Hf2TaNbC4 [C2/m], neutral Hf vacancy (site 3 of 3), 32-atom cell, from the pure elements; PBEsol (remark: doubtful: it includes the strain energy of another functional's geometry); defect formation energy: 7.08 eV